Computed values

[PBEsol] NiCoB (010) (space group Ima2), 4.9-Å-thick slab: average nearest-neighbour interatomic distance = 1.972 Å, slab thickness d between the centres of the outermost atoms = 3.940 Å, shortest interatomic distance = 1.951 Å
[PBEsol] ditantalum silicide, film, in (101) orientation,, ~10 Å thick, outermost Si replaced by Pb: average nearest-neighbour interatomic distance = 2.600 Å, vertical distance between the top and bottom atoms = 9.587 Å, substituent–host nearest-neighbor distance in the film = 2.849 Å
[r2SCAN] alpha-tungsten trioxide (100) (space group P4/ncc), 7.9-Å-thick slab: average nearest-neighbour interatomic distance = 1.765 Å, slab thickness d between the centres of the outermost atoms = 7.886 Å, shortest interatomic distance = 1.696 Å
[PBE] ordered Pb2Si0.5Ge0.5 (101) (space group P4/mmm), 8.3-Å-thick slab: average nearest-neighbour interatomic distance = 2.998 Å, slab thickness d between the centres of the outermost atoms = 5.931 Å, shortest interatomic distance = 2.922 Å
[PBE] CrB-type strontium monosilicide (100), 4.8-Å-thick slab: average nearest-neighbour interatomic distance = 2.764 Å, slab thickness d between the centres of the outermost atoms = 3.198 Å, shortest interatomic distance = 2.411 Å
[PBEsol] ZnAuHf4 (100) (space group C2/m), 17.0-Å-thick slab: average nearest-neighbour interatomic distance = 2.874 Å, slab thickness d between the centres of the outermost atoms = 14.86 Å, shortest interatomic distance = 2.817 Å
[PBEsol] bismuth-I (0001), 11.6-Å-thick slab: average nearest-neighbour interatomic distance = 3.067 Å, slab thickness d between the centres of the outermost atoms = 9.469 Å, shortest interatomic distance = 3.064 Å
[r2SCAN] AlB2-type zirconium diboride (11-20) (space group P6/mmm), 7.9-Å-thick slab: average nearest-neighbour interatomic distance = 2.013 Å, slab thickness d between the centres of the outermost atoms = 6.498 Å, shortest interatomic distance = 1.719 Å
[PBE+D3(BJ)] indium monotelluride (space group P-6m2), 2D sheet, layer count 1: average nearest-neighbour interatomic distance = 2.824 Å, vertical distance between the top and bottom atoms = 5.600 Å, lattice parameter a = 4.313 Å
[r2SCAN+D3(BJ)] SnSTe (space group P3m1), 2D sheet, thickness of 4 layers: average nearest-neighbour interatomic distance = 2.728 Å, vertical distance between the top and bottom atoms = 21.87 Å, mean interlayer spacing ⟨d⟩ = 6.167 Å
[PBE] Sn8CuAu (010) (space group C222), 6.1-Å-thick slab: average nearest-neighbour interatomic distance = 2.768 Å, slab thickness d between the centres of the outermost atoms = 2.752 Å, shortest interatomic distance = 2.748 Å
[PBE] InScCdO4 (11-20) (space group R3m), 3.5-Å-thick slab: average nearest-neighbour interatomic distance = 2.061 Å, slab thickness d between the centres of the outermost atoms = 2.520 Å, shortest interatomic distance = 1.940 Å
[PBE] Th2S3-type titanium(III) oxide (100), 11.8-Å-thick slab: average nearest-neighbour interatomic distance = 2.001 Å, slab thickness d between the centres of the outermost atoms = 12.36 Å, shortest interatomic distance = 1.845 Å
[r2SCAN] ordered W0.5Mo0.5 (100) (space group C2/m), 4.4-Å-thick slab: average nearest-neighbour interatomic distance = 2.577 Å, slab thickness d between the centres of the outermost atoms = 2.099 Å, shortest interatomic distance = 2.534 Å
[PBE] Ga3As2Sb (010) (space group Imm2), 6.3-Å-thick slab: average nearest-neighbour interatomic distance = 2.531 Å, slab thickness d between the centres of the outermost atoms = 4.639 Å, shortest interatomic distance = 2.496 Å
[PBE] ordered MgS0.5Se0.5 (11-20) (space group P3m1), 4.1-Å-thick slab: average nearest-neighbour interatomic distance = 2.415 Å, slab thickness d between the centres of the outermost atoms = 2.576 Å, shortest interatomic distance = 2.380 Å